Compound & Space group & System & Functional & Specific surface energy [J/m²] \\
\hline
Ni₃Se₄Te₂ & C2/m, no. 12 & (0 1 0)-oriented surface, 3.7 Å film & PBEsol & 0.62 \\